Calculated properties

1. FeCoPtPdNi<sub>8</sub> [Pm, monoclinic]: PBE mean Fe–neighbor distance (12 nearest neighbors) 2.550 angstrom, mean Co–neighbor distance (12 nearest neighbors) 2.514 angstrom
2. Fe5Pt3Ni4 [Pm]: PBEsol mean Fe–neighbor distance (12 nearest neighbors) 2.580 angstrom